{"formula": "α-quartz SiO2", "sg": "P3221", "case": "vacancy of O next to interstitial H, charge +1", "xc": "r²SCAN", "remark": "such values missed their lab check", "initial-state O 1s binding-energy shift from the perfect crystal (one atom 4.5 Å from the defect's centre) [eV]": 1.17, "initial-state O 1s binding-energy shift from the perfect crystal (one atom 6.3 Å from the defect's centre) [eV]": 1.26}